Simulation summary

[r²SCAN+rVV10] Ta₂O₅ (100) [C2/c] covered by PtSi (011) [Pnma] (remark: this method failed a lab check: work of separation): interfacial work of separation = 1.06 J/m²
[r²SCAN+rVV10] Pb (111)/NaCl (001) stack (remark: this method failed a lab check: a work of adhesion's change between two substrates): interfacial work of separation = 0.24 J/m², interfacial work of adhesion (bounded above by 2γ of the metal) = 0.24 J/m², Young–Dupré contact angle = 119 degrees
[r²SCAN+rVV10] Rh (111)/ZnWO₄ (010) stack (remark: this method failed a lab check: a work of adhesion's change between two substrates): interfacial work of separation = 1.22 J/m², interfacial work of adhesion (bounded above by 2γ of the metal) = 1.22 J/m², Young–Dupré contact angle = 123 degrees
[r²SCAN+rVV10] Im-3m Nb(110) on Fm-3m Pd(111): interfacial work of separation = 5.15 J/m², minimum distance across the interface d_min = 2.44 Å, contact potential difference = -0.67 eV